Simulation summary

When PbCdS2 (R-3m) is calculated with r2SCAN+rVV10, the modulus of rigidity (G) is 29 GPa and the Young's modulus is 76 GPa.